Relaxed structures from a DFT study of N substituting for O at the (-111) twin boundary in monoclinic HfO2

They can include metastable forms and reference structures, such as a clean host or a free molecule. Learned potentials proposed many of the starting structures, and made any amorphous part.

A periodic cell (Hf120NO239, charge -1), relaxed in r2SCAN:
360
Lattice="10.2331 -6.5272 0 9.9524 6.5272 0 3.0351 1.2752 31.4417" pbc="T T T"
O 1.63 0.7 0.055
O 8.358 0.7 0.056
O 15.087 0.7 0.056
O 9.999 -2.738 0.281
O 6.494 3.789 0.282
O 13.222 3.789 0.282
Hf 9.928 -4.948 0.536
O 6.249 -0.582 0.482
O 12.977 -0.582 0.482
Hf 6.424 1.579 0.536
Hf 13.152 1.579 0.537
O 9.472 5.946 0.481
Hf 8.258 -1.388 0.748
Hf 14.986 -1.388 0.748
Hf 11.482 5.14 0.747
Hf 5.046 -2.078 1.149
Hf 8.269 4.449 1.149
O 6.967 -2.947 1.249
O 13.694 -2.947 1.248
Hf 11.773 -2.077 1.151
O 10.19 3.581 1.248
Hf 3.245 1.538 1.261
Hf 9.974 1.538 1.261
Hf 16.703 1.538 1.261
O 3.458 -0.623 1.595
O 10.186 -0.622 1.595
O 16.915 -0.623 1.595
O 11.493 -4.096 1.844
O 7.989 2.431 1.845
O 14.718 2.431 1.844
O 8.712 -4.91 2.161
O 5.207 1.619 2.162
O 11.936 1.618 2.162
O 7.981 -0.936 2.806
O 14.708 -0.937 2.806
O 11.204 5.59 2.805
O 5.202 -1.772 3.189
O 11.93 -1.771 3.19
O 8.425 4.756 3.189
O 3.008 1.329 3.431
O 9.736 1.329 3.432
O 16.465 1.329 3.432
Hf 3.188 -0.858 3.72
Hf 9.916 -0.858 3.721
Hf 16.644 -0.858 3.72
O 9.758 -2.898 3.836
O 6.254 3.63 3.839
O 12.982 3.629 3.838
Hf 11.708 -3.815 3.992
Hf 8.204 2.713 3.993
Hf 14.932 2.712 3.992
Hf 8.465 -4.458 4.163
Hf 4.96 2.07 4.163
Hf 11.688 2.07 4.165
O 10.412 -5.344 4.333
O 6.909 1.184 4.334
O 13.636 1.184 4.333
Hf 6.722 -0.849 4.417
Hf 13.448 -0.848 4.419
Hf 9.945 5.677 4.417
O 6.952 -3.04 4.726
O 13.68 -3.04 4.726
O 10.175 3.487 4.727
O 4.73 0.044 4.92
O 11.458 0.044 4.924
O 18.186 0.043 4.924
O 8.644 -0.749 5.31
O 15.372 -0.744 5.311
O 11.867 5.779 5.308
O 11.497 -3.355 5.977
O 7.995 3.171 5.979
O 14.722 3.168 5.979
O 8.697 -4.183 6.346
O 5.193 2.346 6.347
O 11.919 2.347 6.348
O 6.472 -1.073 6.564
O 13.199 -1.072 6.565
O 9.696 5.454 6.564
Hf 6.709 -3.267 6.876
Hf 13.436 -3.267 6.875
Hf 9.932 3.26 6.88
O 3.013 1.225 6.977
O 9.742 1.224 6.983
O 16.473 1.226 6.99
Hf 4.963 0.335 7.125
Hf 11.688 0.336 7.133
Hf 18.42 0.334 7.127
Hf 1.715 -0.327 7.317
Hf 8.445 -0.329 7.32
Hf 15.172 -0.326 7.318
O 3.663 -1.219 7.437
O 10.394 -1.221 7.443
O 17.121 -1.219 7.441
Hf 10.202 -3.257 7.564
Hf 6.699 3.273 7.565
Hf 13.425 3.275 7.565
O 10.44 -5.447 7.869
O 6.941 1.081 7.869
O 13.664 1.082 7.868
O 8.219 -2.347 8.077
O 14.946 -2.341 8.075
O 11.442 4.185 8.082
O 12.14 -3.166 8.45
O 8.638 3.364 8.455
O 15.365 3.372 8.45
O 4.758 0.756 9.11
O 11.483 0.762 9.125
O 18.225 0.751 9.125
O 8.686 -0.05 9.499
O 1.949 -0.04 9.499
O 15.409 -0.038 9.504
O 9.965 -3.479 9.708
O 6.452 3.048 9.701
O 13.188 3.049 9.705
Hf 20.142 0.847 10.03
Hf 6.697 0.862 10.027
Hf 13.41 0.858 10.021
O 6.507 -1.175 10.106
O 13.225 -1.176 10.083
O 9.725 5.344 10.109
Hf 8.451 -2.066 10.281
Hf 15.173 -2.064 10.271
Hf 11.67 4.465 10.283
Hf 11.93 -2.704 10.449
Hf 8.428 3.795 10.464
Hf 15.159 3.823 10.451
O 13.876 -3.621 10.582
O 10.39 2.905 10.595
O 17.108 2.899 10.58
Hf 3.486 0.866 10.71
Hf 10.196 0.871 10.736
Hf 16.948 0.864 10.721
O 10.405 -1.314 11.006
O 17.137 -1.324 10.993
O 13.627 5.205 11.004
O 11.71 -4.753 11.25
O 8.209 1.774 11.229
O 14.939 1.777 11.245
O 12.154 0.945 11.621
O 18.889 0.946 11.637
O 5.402 0.953 11.593
O 8.222 -1.65 12.272
O 14.927 -1.603 12.251
O 11.432 4.946 12.269
O 12.15 -2.426 12.581
O 8.644 4.088 12.598
O 15.386 4.106 12.583
O 3.222 0.626 12.841
O 16.69 0.631 12.835
O 9.951 0.631 12.859
O 9.954 -3.574 13.197
Hf 10.172 -1.526 13.181
Hf 16.899 -1.537 13.153
O 6.431 2.956 13.155
O 13.193 2.962 13.176
Hf 13.387 4.998 13.185
Hf 11.872 -4.44 13.301
Hf 15.113 2.086 13.296
Hf 8.372 2.096 13.412
Hf 5.161 1.386 13.654
Hf 11.905 1.4 13.665
Hf 18.613 1.399 13.71
O 7.107 0.526 13.79
Hf 6.989 -1.563 13.889
Hf 13.72 -1.574 13.891
O 13.905 0.59 13.928
Hf 10.205 4.944 13.893
O 20.618 0.592 13.977
O 13.659 -3.776 14.137
O 10.278 2.789 14.074
O 16.895 2.745 14.153
O 5.034 -0.715 14.393
O 11.8 -0.696 14.381
O 18.508 -0.73 14.398
O 8.898 -1.277 14.738
O 15.624 -1.309 14.696
O 12.099 5.186 14.761
O 8.131 2.665 15.438
O 5.317 2.189 15.525
O 12.079 2.203 15.549
O 18.799 2.256 15.558
O 11.595 -3.288 15.75
O 14.813 3.23 15.769
O 6.955 -1.917 16.078
O 13.695 -1.938 16.075
O 16.983 0.439 16.119
O 10.057 4.571 16.085
O 3.507 0.348 16.223
O 10.272 0.352 16.225
Hf 10.145 2.401 16.327
Hf 13.626 -4.093 16.364
Hf 16.83 2.475 16.38
Hf 5.003 -1.118 16.541
Hf 11.762 -1.113 16.55
Hf 18.466 -0.962 16.589
Hf 15.239 -0.591 16.717
Hf 8.429 -0.512 16.757
Hf 11.649 5.983 16.756
Hf 10.173 -4.083 17.038
O 6.447 0.315 16.958
O 13.173 0.315 16.98
O 19.926 0.385 17.02
Hf 6.67 2.418 16.988
Hf 13.394 2.365 17.043
N 16.709 -1.969 17.248
O 9.882 -1.933 17.335
O 13.095 4.571 17.331
O 12.084 -5.009 17.576
O 8.591 1.542 17.614
O 15.318 1.499 17.584
O 4.618 2.497 17.957
O 11.352 2.525 17.965
O 18.072 2.556 17.976
O 12.084 -1.72 18.516
O 15.306 4.813 18.512
O 8.637 4.888 18.536
O 14.888 -0.858 18.898
O 8.149 -0.841 18.892
O 11.385 5.682 18.893
O 10.35 -3.921 19.2
O 6.842 2.579 19.199
O 13.577 2.591 19.196
Hf 16.86 -1.763 19.391
Hf 10.125 -1.738 19.471
O 3.604 0.297 19.532
O 10.336 0.301 19.531
O 17.072 0.306 19.512
Hf 13.347 4.78 19.463
Hf 11.869 -5.341 19.707
Hf 8.357 1.194 19.709
Hf 15.099 1.169 19.698
Hf 4.878 1.862 19.89
Hf 11.598 1.864 19.893
Hf 18.326 1.864 19.9
O 13.147 -3.801 20.109
Hf 6.629 -1.763 20.119
Hf 13.372 -1.763 20.116
O 9.65 2.727 20.125
O 16.369 2.726 20.121
Hf 9.853 4.769 20.131
O 6.391 0.414 20.448
O 13.123 0.419 20.439
O 19.857 0.435 20.452
O 15.338 -2.656 20.669
O 8.609 -2.636 20.681
O 11.843 3.883 20.682
O 11.423 -1.816 21.037
O 7.924 4.693 21.027
O 14.644 4.706 21.035
O 8.577 0.697 21.707
O 15.306 0.702 21.701
O 11.804 7.232 21.703
O 4.647 1.552 22.079
O 11.379 1.555 22.08
O 18.103 1.561 22.079
O 6.865 -1.548 22.292
O 13.599 -1.545 22.286
O 10.098 4.99 22.305
Hf 6.629 0.64 22.587
Hf 13.359 0.641 22.581
Hf 20.087 0.645 22.589
O 10.329 -3.84 22.681
O 6.825 2.679 22.681
O 13.554 2.682 22.684
Hf 15.105 -2.953 22.839
Hf 8.373 -2.949 22.853
Hf 11.597 3.576 22.852
Hf 11.627 -2.297 23.015
Hf 8.118 4.232 22.999
Hf 14.849 4.227 23.016
O 9.672 -1.407 23.211
O 16.4 -1.408 23.202
O 12.896 5.12 23.208
Hf 3.137 0.636 23.282
Hf 9.864 0.637 23.282
Hf 16.591 0.634 23.28
O 13.134 -3.702 23.59
O 9.628 2.823 23.59
O 16.356 2.823 23.596
O 5.122 -0.285 23.809
O 11.852 -0.284 23.806
O 18.575 -0.28 23.805
O 7.917 0.577 24.183
O 14.646 0.575 24.179
O 21.376 0.584 24.183
O 15.305 -3.427 24.844
O 11.799 3.1 24.848
O 18.529 3.099 24.849
O 11.389 -2.608 25.208
O 7.884 3.92 25.208
O 14.611 3.919 25.209
O 3.375 0.856 25.44
O 10.103 0.856 25.439
O 16.829 0.855 25.44
Hf 13.367 -3.489 25.749
Hf 9.858 3.039 25.748
O 6.853 -1.453 25.776
O 13.581 -1.452 25.776
Hf 16.589 3.037 25.753
O 10.077 5.076 25.774
Hf 11.62 -0.586 25.968
Hf 18.348 -0.587 25.966
Hf 14.845 5.941 25.969
Hf 8.13 0.097 26.161
Hf 14.858 0.097 26.159
Hf 11.354 6.625 26.161
Hf 9.871 -3.505 26.41
O 6.161 0.974 26.355
O 12.889 0.975 26.354
O 19.617 0.974 26.354
Hf 6.365 3.023 26.405
Hf 13.092 3.023 26.409
O 9.646 -1.317 26.685
O 16.373 -1.317 26.684
O 12.869 5.211 26.686
O 11.845 -4.402 26.99
O 8.34 2.124 26.989
O 15.068 2.125 26.99
O 14.637 -3.55 27.365
O 11.132 2.977 27.366
O 17.862 2.976 27.368
O 11.866 -1.252 27.911
O 18.594 -1.252 27.91
O 15.09 5.273 27.911
O 7.917 -0.223 28.308
O 14.645 -0.222 28.307
O 11.14 6.305 28.307
O 10.11 -3.295 28.546
O 6.606 3.232 28.544
O 13.333 3.232 28.546
Hf 9.829 -1.112 28.843
Hf 16.558 -1.113 28.842
Hf 13.053 5.415 28.843
O 3.308 0.956 28.933
O 10.036 0.956 28.934
O 16.764 0.956 28.935
Hf 8.045 1.817 29.123
Hf 14.774 1.817 29.124
Hf 21.503 1.817 29.124
Hf 4.744 2.411 29.335
Hf 11.471 2.41 29.335
Hf 18.2 2.41 29.337
Hf 13.094 -1.155 29.503
Hf 9.589 5.372 29.503
Hf 16.318 5.372 29.504
O 6.214 0.918 29.657
O 12.943 0.918 29.658
O 19.671 0.918 29.658
O 13.021 -3.314 29.791
O 9.516 3.213 29.791
O 16.245 3.213 29.792
O 8.393 -1.961 30.107
O 15.121 -1.963 30.104
O 11.616 4.566 30.106
O 11.146 -0.953 30.332
O 17.874 -0.953 30.331
O 14.37 5.574 30.332
O 7.55 2.603 31.137
O 14.278 2.603 31.137
O 21.007 2.604 31.137

A periodic cell (Hf120NO239, charge -1), relaxed in r2SCAN:
360
Lattice="10.2331 -6.5272 0 9.9524 6.5272 0 3.0351 1.2752 31.4417" pbc="T T T"
O 1.619 0.7 0.06
O 8.347 0.7 0.061
O 15.075 0.699 0.061
O 9.985 -2.74 0.288
O 6.48 3.787 0.288
O 13.209 3.787 0.288
Hf 9.917 -4.949 0.54
O 6.238 -0.582 0.488
O 12.966 -0.582 0.488
Hf 6.413 1.578 0.54
Hf 13.141 1.578 0.541
O 9.461 5.945 0.487
Hf 8.247 -1.389 0.752
Hf 14.975 -1.389 0.752
Hf 11.471 5.138 0.751
Hf 5.035 -2.081 1.15
Hf 11.763 -2.08 1.152
Hf 8.258 4.447 1.15
O 6.957 -2.948 1.254
O 13.684 -2.948 1.254
Hf 3.235 1.537 1.265
Hf 9.963 1.537 1.266
Hf 16.692 1.536 1.265
O 10.18 3.579 1.254
O 3.448 -0.624 1.598
O 10.177 -0.624 1.599
O 16.904 -0.624 1.599
O 11.482 -4.097 1.849
O 7.978 2.43 1.85
O 14.707 2.429 1.849
O 8.702 -4.912 2.166
O 5.197 1.617 2.167
O 11.925 1.617 2.167
O 7.971 -0.938 2.811
O 14.699 -0.939 2.811
O 11.195 5.589 2.809
O 5.192 -1.774 3.192
O 11.92 -1.773 3.193
O 8.416 4.754 3.192
O 2.998 1.327 3.436
O 9.726 1.327 3.437
O 16.455 1.327 3.436
Hf 3.179 -0.86 3.722
Hf 9.908 -0.86 3.724
Hf 16.635 -0.86 3.723
O 9.748 -2.9 3.841
O 6.244 3.628 3.844
O 12.972 3.627 3.843
Hf 11.699 -3.817 3.995
Hf 8.194 2.711 3.996
Hf 14.922 2.711 3.995
Hf 8.456 -4.459 4.165
Hf 4.951 2.068 4.166
Hf 11.679 2.068 4.168
O 10.403 -5.346 4.338
O 6.899 1.182 4.339
O 13.626 1.182 4.338
Hf 6.712 -0.851 4.42
Hf 13.439 -0.85 4.422
Hf 9.936 5.675 4.419
O 6.942 -3.042 4.73
O 13.671 -3.042 4.73
O 10.166 3.485 4.731
O 4.721 0.042 4.924
O 11.448 0.042 4.929
O 18.177 0.041 4.927
O 8.635 -0.75 5.315
O 15.362 -0.747 5.314
O 11.858 5.777 5.312
O 11.489 -3.358 5.982
O 7.986 3.168 5.985
O 14.713 3.166 5.983
O 8.688 -4.185 6.35
O 5.184 2.344 6.352
O 11.909 2.345 6.353
O 6.463 -1.076 6.568
O 13.19 -1.075 6.569
O 9.687 5.451 6.567
Hf 6.7 -3.269 6.878
Hf 13.428 -3.27 6.879
Hf 9.922 3.258 6.884
O 3.005 1.222 6.982
O 9.733 1.221 6.989
O 16.463 1.223 6.992
Hf 4.955 0.333 7.127
Hf 11.679 0.333 7.136
Hf 18.411 0.331 7.127
Hf 1.707 -0.33 7.318
Hf 8.436 -0.332 7.323
Hf 15.163 -0.33 7.321
O 3.655 -1.222 7.441
O 10.385 -1.224 7.448
O 17.112 -1.221 7.444
Hf 10.194 -3.259 7.568
Hf 6.69 3.27 7.569
Hf 13.416 3.272 7.568
O 10.433 -5.45 7.871
O 6.933 1.078 7.872
O 13.654 1.079 7.872
O 8.21 -2.349 8.082
O 14.938 -2.344 8.082
O 11.433 4.183 8.086
O 12.133 -3.169 8.455
O 8.628 3.363 8.462
O 15.357 3.368 8.454
O 18.217 0.748 9.125
O 4.752 0.753 9.114
O 11.474 0.759 9.13
O 8.676 -0.051 9.506
O 1.942 -0.044 9.502
O 15.4 -0.041 9.505
O 9.956 -3.481 9.711
O 6.444 3.042 9.706
O 13.179 3.046 9.708
Hf 20.137 0.844 10.028
Hf 6.691 0.86 10.03
Hf 13.399 0.854 10.023
O 6.499 -1.18 10.107
O 13.219 -1.179 10.09
O 9.717 5.341 10.112
Hf 8.443 -2.069 10.285
Hf 15.167 -2.067 10.278
Hf 11.662 4.462 10.286
Hf 11.924 -2.706 10.454
Hf 8.417 3.796 10.471
Hf 15.152 3.82 10.451
O 13.871 -3.625 10.591
O 10.38 2.903 10.602
O 17.1 2.894 10.585
Hf 3.48 0.861 10.711
Hf 10.188 0.87 10.742
Hf 16.941 0.856 10.719
O 10.397 -1.317 11.01
O 17.126 -1.327 10.994
O 13.62 5.201 11.008
O 11.703 -4.756 11.249
O 8.201 1.774 11.241
O 14.931 1.772 11.243
O 5.397 0.94 11.598
O 12.144 0.943 11.626
O 18.882 0.94 11.633
O 8.211 -1.652 12.277
O 14.919 -1.603 12.26
O 11.424 4.941 12.273
O 12.145 -2.431 12.587
O 8.633 4.096 12.61
O 15.381 4.099 12.587
O 3.214 0.625 12.841
O 16.683 0.626 12.836
O 9.941 0.626 12.865
O 6.422 2.947 13.149
O 9.946 -3.576 13.198
Hf 10.169 -1.528 13.183
Hf 16.88 -1.539 13.175
O 13.183 2.956 13.177
Hf 13.379 4.992 13.187
Hf 11.866 -4.442 13.297
Hf 15.102 2.079 13.288
Hf 8.358 2.099 13.414
Hf 5.151 1.381 13.653
Hf 11.894 1.394 13.671
Hf 18.609 1.399 13.695
O 7.106 0.526 13.815
Hf 6.981 -1.568 13.894
Hf 13.731 -1.572 13.91
O 13.902 0.587 13.934
Hf 10.195 4.946 13.894
O 20.61 0.589 13.971
O 10.256 2.784 14.078
O 13.645 -3.783 14.152
O 16.875 2.726 14.169
O 5.027 -0.712 14.389
O 11.795 -0.698 14.38
O 18.493 -0.712 14.416
O 8.892 -1.298 14.742
O 15.629 -1.344 14.722
O 12.094 5.188 14.761
O 5.308 2.188 15.522
O 12.057 2.219 15.546
O 8.107 2.715 15.456
O 18.776 2.218 15.561
O 11.57 -3.278 15.755
O 14.786 3.265 15.772
O 6.946 -1.929 16.084
O 13.677 -1.946 16.102
O 10.056 4.574 16.082
O 3.501 0.342 16.231
O 10.256 0.348 16.217
O 16.962 0.391 16.254
Hf 10.126 2.398 16.329
Hf 13.614 -4.097 16.366
Hf 16.816 2.461 16.387
Hf 4.981 -1.141 16.539
Hf 11.734 -1.133 16.546
Hf 18.471 -0.961 16.595
Hf 8.424 -0.532 16.761
Hf 15.123 -0.543 16.832
Hf 11.64 5.982 16.757
O 6.439 0.306 16.942
O 13.153 0.33 16.927
Hf 10.151 -4.085 17.041
O 19.905 0.37 17.015
Hf 6.657 2.352 16.987
Hf 13.364 2.394 17.046
O 16.71 -2.021 17.224
O 9.864 -1.943 17.334
O 13.071 4.572 17.337
O 12.062 -5.014 17.565
O 8.575 1.521 17.607
O 15.273 1.544 17.571
O 4.632 2.491 17.941
O 11.325 2.524 17.965
O 18.064 2.564 17.97
O 12.056 -1.698 18.514
O 15.285 4.824 18.512
O 8.579 4.86 18.516
N 14.911 -0.877 18.876
O 8.133 -0.843 18.893
O 11.356 5.682 18.89
O 10.338 -3.919 19.197
O 6.827 2.586 19.17
O 13.546 2.588 19.199
Hf 16.815 -1.758 19.422
Hf 10.122 -1.732 19.485
O 3.583 0.295 19.532
O 10.313 0.312 19.535
O 17.1 0.311 19.529
Hf 13.329 4.777 19.473
Hf 11.859 -5.335 19.712
Hf 15.081 1.129 19.697
Hf 8.342 1.193 19.716
Hf 4.863 1.859 19.893
Hf 11.581 1.871 19.905
Hf 18.312 1.875 19.906
O 13.143 -3.795 20.08
Hf 6.615 -1.773 20.122
Hf 13.398 -1.742 20.095
O 9.621 2.739 20.125
O 16.368 2.731 20.103
Hf 9.822 4.778 20.129
O 6.379 0.425 20.449
O 13.096 0.429 20.457
O 19.847 0.436 20.454
O 15.35 -2.696 20.708
O 8.603 -2.625 20.693
O 11.816 3.892 20.684
O 11.401 -1.807 21.046
O 18.12 -1.811 21.038
O 14.629 4.705 21.037
O 8.561 0.701 21.711
O 15.294 0.715 21.711
O 22.023 0.716 21.707
O 4.631 1.543 22.085
O 11.356 1.565 22.085
O 18.092 1.567 22.087
O 6.847 -1.546 22.293
O 13.595 -1.539 22.286
O 10.073 4.989 22.298
Hf 6.612 0.641 22.592
Hf 13.345 0.644 22.586
Hf 20.071 0.65 22.592
O 10.316 -3.837 22.688
O 6.812 2.678 22.698
O 13.533 2.688 22.691
Hf 15.087 -2.953 22.848
Hf 8.361 -2.944 22.859
Hf 11.577 3.58 22.858
Hf 11.617 -2.29 23.009
Hf 8.098 4.235 23.009
Hf 14.833 4.227 23.022
O 9.658 -1.403 23.222
O 16.383 -1.406 23.218
O 12.879 5.124 23.209
Hf 3.123 0.637 23.289
Hf 9.848 0.639 23.288
Hf 16.576 0.638 23.286
O 13.121 -3.699 23.594
O 9.611 2.829 23.599
O 16.343 2.828 23.602
O 5.108 -0.287 23.818
O 11.839 -0.28 23.81
O 18.562 -0.277 23.812
O 7.902 0.576 24.189
O 14.632 0.582 24.187
O 21.36 0.582 24.186
O 15.289 -3.432 24.855
O 11.783 3.105 24.854
O 18.515 3.101 24.856
O 11.376 -2.606 25.214
O 7.869 3.923 25.216
O 14.596 3.92 25.214
O 3.359 0.858 25.445
O 10.088 0.858 25.445
O 16.816 0.859 25.447
Hf 13.353 -3.486 25.754
O 6.838 -1.451 25.783
O 13.568 -1.449 25.779
Hf 9.843 3.042 25.755
Hf 16.575 3.039 25.758
O 10.063 5.078 25.78
Hf 11.606 -0.585 25.971
Hf 18.334 -0.584 25.971
Hf 14.83 5.943 25.975
Hf 8.116 0.098 26.166
Hf 14.844 0.099 26.163
Hf 11.339 6.627 26.165
Hf 9.858 -3.502 26.414
O 6.147 0.975 26.364
O 12.875 0.976 26.36
O 19.604 0.977 26.361
Hf 6.35 3.025 26.412
Hf 13.077 3.024 26.414
O 9.632 -1.315 26.691
O 16.359 -1.315 26.691
O 12.856 5.212 26.692
O 11.831 -4.401 26.996
O 8.326 2.125 26.995
O 15.054 2.127 26.997
O 14.622 -3.546 27.374
O 11.117 2.98 27.373
O 17.848 2.98 27.375
O 11.853 -1.252 27.915
O 18.581 -1.252 27.916
O 15.076 5.272 27.917
O 7.904 -0.223 28.314
O 14.632 -0.222 28.313
O 11.128 6.305 28.313
O 10.097 -3.294 28.552
O 6.592 3.233 28.551
O 13.319 3.233 28.552
Hf 9.816 -1.112 28.849
Hf 16.544 -1.111 28.848
Hf 13.039 5.415 28.849
O 3.295 0.956 28.939
O 10.023 0.956 28.939
O 16.752 0.956 28.939
Hf 8.032 1.817 29.127
Hf 14.761 1.817 29.128
Hf 21.49 1.817 29.127
Hf 4.731 2.411 29.34
Hf 11.458 2.41 29.34
Hf 18.188 2.41 29.341
Hf 13.081 -1.154 29.507
Hf 9.576 5.373 29.508
Hf 16.305 5.372 29.509
O 6.201 0.918 29.663
O 12.93 0.918 29.663
O 19.659 0.918 29.663
O 13.009 -3.314 29.796
O 9.504 3.214 29.796
O 16.233 3.213 29.797
O 8.381 -1.957 30.118
O 15.108 -1.958 30.115
O 11.603 4.57 30.117
O 11.134 -0.953 30.336
O 17.862 -0.953 30.337
O 14.357 5.574 30.337
O 7.539 2.602 31.142
O 14.267 2.603 31.142
O 20.996 2.603 31.142
